compound	case	method	remark	result
W_6/α-MoO3(010) (clean surface)	lowest-energy isomer identified, without surface reaction	rev-vdW-DF2	the same calculation in r2SCAN+rVV10 missed its lab check; may include a change of the surface itself; an atom lies within the surface; includes a change of depth between the clusters; a larger cell may hold a lower, longer shape; rests on an intact structure that is metastable against reacting with the surface	fragmentation energy into adsorbed clusters of 4 and 2 atoms -1.95 eV
Cu_6 supported on non-terminated Ge(100) with a p(2×2) buckled-dimer structure	lowest-energy isomer identified, without surface reaction	GGA-PBEsol	the same calculation in r2SCAN+rVV10 missed its lab check; an atom lies within the surface; includes a change of depth between the clusters; rests on an intact structure that is metastable against reacting with the surface	fragmentation energy into adsorbed clusters of 4 and 2 atoms 0.12 eV; fragmentation energy into adsorbed clusters of 3 and 3 atoms 0.08 eV